Calculated properties

V2CrMnSi (R3m, No. 160), (01-18)-oriented surface by DFT-r2SCAN (remark: may be polar) -> surface energy γ 2.39 J/m^2